- Al(CH₃)₃* → Al(CH₃)₂* + CH₃* over IrAl(110) terminated by Al and Ir, Cl precoverage 7.8 nm⁻², supercell area of 1.02 nm²: r2SCAN+rVV10//rev-vdW-DF2 (remark: the same calculation in rev-vdW-DF2 missed its lab check on clean surfaces' barriers; the layer rearranges into a higher form than its reference, and a lower one may exist; it may split as it lands; only an estimate, as no saddle converged) activation energy from the adsorbed reactant 0.43 eV
- pseudomorphic Ag film on the bare cubic TaN(100) surface, 1 monolayer: r2SCAN+rVV10 (remark: depends on the slab's thickness, as the crystal is unstable; includes a change of the substrate itself; a soft, vacancy-free slab, unlike the real crystal) nearest-neighbor distance from the first layer to substrate N 2.61 Å, atoms-in-molecules (AIM) charge per atom of the first layer -0.22 e
- reaction Ru(EtCp)2* + O* → Ru(EtCp)* + cyclo[C(CH2CH3)(O)CHCHCHCH]* on Ru(10-15) precovered with 5.9 O per nm², supercell area of 1.69 nm²: r2SCAN+rVV10//rev-vdW-DF2 (remark: the same calculation in rev-vdW-DF2 missed its lab check on clean surfaces' barriers; the layer rearranges into a higher form than its reference, and a lower one may exist; the search may have missed a lower arrangement of the layer; only an estimate, as no saddle converged; the clean surface's cell may differ in width; the clean surface's value is doubtful) transition-state energy relative to that on the clean surface, both referenced to the gas phase 2.91 eV
- bare Cu(111), surface Cu atom (bonded to 9 Cu, and to O of the adsorbate; 0.1 Å above the adsorbate-free surface's top heavy atom) beside intact adsorbed POCl3, coverage 1.14 per nm²: PBEsol ΔSCF on r2SCAN+rVV10 geometries (remark: its lab check passed, but had no case like this; at best metastable, as a reacted form is lower) Cu 2p3/2 core-level binding energy (CLBE, Fermi-level reference, aligned to one measured peak) 932.46 eV, E_B(Cu 2p3/2) − E_B(substrate Cu 2p3/2) -0.35 eV
- ligand-transfer intermediate in the gas-phase reaction NiCl₂ + Ga(CH₃)₃ → Ni(CH₃)Cl + Ga(CH₃)₂Cl, triplet electronic state, with both the bonds the reaction breaks and those it forms: PBE0-D3(BJ)//ωB97X-D3(BJ) (remark: not checked against measurements) H − H(separated reactants) at 298 K -94.6 kJ/mol
- 3-atom Mg cluster on θ-TaN(0001) with a full layer of NH in the sites of the next N, unreacted with the surface: DFT (PBEsol) (remark: the same calculation in r2SCAN+rVV10 missed its lab check; rests on an intact structure that is metastable against reacting with the surface; an idealized termination) heaped or upright minus flat-lying energy difference 0.32 eV
- amorphous InGaZnO₄ bearing 6.9 OH groups per square nanometer, Ta atom (in C6H19N3OTa; bonded to O and 3 N, and to 2 O of the surface) of the adsorbed product of the step O-Ta(NMe2)4* + H2O → O-Ta(NMe2)3(OH)* + HNMe2 (earlier: Ta(NMe2)5 binds at O-H and loses NMe2 as HNMe2), surface concentration Γ = 0.86 nm⁻²: r2SCAN ΔSCF on r2SCAN+rVV10 geometries (remark: not checked against measurements; one small patch, and a learned potential made the glass; the surface is metastable, as it has a lower form; the product may have lower forms; less sure for a transition metal in a compound) Ta 4f7/2 core-level shift vs. Ta bonded to 5 N in gas-phase pentakis(dimethylamido)tantalum 0.77 eV, initial-state part of the Ta 4f7/2 shift (relative to Ta bonded to 5 N in gaseous Ta(NMe2)5) 1.37 eV, final-state (screening) part of the Ta 4f7/2 shift (relative to Ta bonded to 5 N in gaseous Ta(NMe2)5) -0.60 eV
- Ni2Al3 (space group P-3m1), dissolved K, rich limits set by the pure elements or spontaneous vacancies, ignoring other compounds: optB86b-vdW on r2SCAN geometries (remark: the same calculation in r2SCAN missed its lab check; this route is in doubt) Q (V_Ni mechanism, equilibrium, Ni-rich, from the most stable site) 4.83 eV, activation energy for Al-vacancy-mediated diffusion at equilibrium under Ni-rich conditions, referenced to the most stable site 1.87 eV, activation energy for Ni-vacancy-mediated diffusion at equilibrium under Al-rich conditions, referenced to the most stable site 0.95 eV, Q (V_Al mechanism, equilibrium, Al-rich, from the most stable site) 3.14 eV
- SiO₂ (amorphous, F coverage 4.1 nm⁻²), etch step (*O)SiF3 + CH3F(g) → *OCH3 + SiF4(g) (CH3F breaking the last Si-O back bond; once the site has reacted with 2 HF), four-coordinate Si site, Si-F = 1.56/1.57/1.57 Å and Si-O = 1.60 Å in the initial state, 1.60 Å bond dissociates, 1.45 nm² periodic cell: r2SCAN+rVV10 (remark: one patch of a glass that a learned potential made; one site of one small amorphous model; the surface is metastable, as it has a lower form; charges from the smooth valence density) Bader charge of the reacting O atom at the transition state -1.52 e, Bader charge of the reacting Si atom at the transition state 3.30 e, Bader charge of the reacting C atom at the transition state 0.03 e, Bader charge of the reacting F atom at the transition state -0.77 e
- gas-phase dissociative ionization e⁻ + Ti(C5Me5)H3 → Ti(C5Me5)H2 + H⁺ + 2 e⁻: ωB97M-V//ωB97X-D3(BJ) (remark: not checked against measurements) thermochemical reaction threshold ΔE(0 K) 15.82 eV
- m-zirconia, point defect C_O, 4-fold Zr-coordinated O site, mean distance 2.21 Å, total magnetic moment 1 μB for q = -1 and 0 μB for q = -2: DD-r2SCAN (remark: one charge is never the lowest (negative U); such barriers missed their lab check, and real ones can be far lower) classical electron capture barrier at charge -1 from the configuration coordinate diagram 0.89 eV, Marcus barrier for conduction-band electron capture by the -1 charge state 0.85 eV
- interstitial-type O defect near the boundary of a SiO₂ layer on Si₃N₄, 0.5 Å into the amorphous SiO2 from interface 2, bonded to 2 Si at charge +2, bonded to 2 Si at charge -2, Fermi level at the VBM of amorphous Si3N4, against O2 molecules: r2SCAN meta-GGA (remark: one site in one model; includes a wider rearrangement of the stack; the defect moves or rebonds away from this site; not converged with the cell's size; not checked against measurements) defect formation energy E_f for q = +2 0.04 eV
- gas-phase ligand-exchange reaction NbHCl₄ + BH₃ → NbH₂Cl₃ + BH₂Cl: ωB97X-D3(BJ) reaction entropy change ΔS at 298 K and a pressure of 1 bar 30.0 J/(mol K), vibrational zero-point term in Δ_rH -0.7 kJ/mol
- Sn monomer at an A step (square microfacet) on Pt(111): DFT (PBEsol) energy change for attachment to the step from the lower terrace, relative to the terrace site -0.773 eV
- non-crystalline HfO₂, reaction Hf-O + H2S → Hf-SH + H-O of one molecule with one Hf-O bond, one bond selected for low E_TS, r = 2.12 Å, CN(attacked Hf) = 7 O, CN(leaving O) = 3 Hf, θ(Hf–O–Hf) = 103° and 141° relative to the bond: rev-vdW-DF2 on r2SCAN+rVV10 geometries (remark: not checked against measurements; a learned potential made the glass; other bonds change too; the search is unsure in glasses with a metal) energy of the pre-reaction complex relative to the gas-phase molecule and the bare glass 0.47 eV
- h-boron nitride, (V_N–Mg_B) defect complex, at the measured lattice, charge +1, spin 1/2, about Cs symmetry, nucleus: B with 3 N at 1.44 to 1.45 Å, 3.78 Å from the atom with the most spin, mean of 2 alike: DD-PBE0 on HSE06 geometries isotropic ¹¹B hyperfine coupling constant 3.51 MHz, ¹¹B anisotropic hyperfine constant b (A∥ = a + 2b) 0.79 MHz, nuclear quadrupole coupling constant of ¹¹B 3.74 MHz, net unpaired spin inside the atomic Voronoi polyhedron 0.003 electrons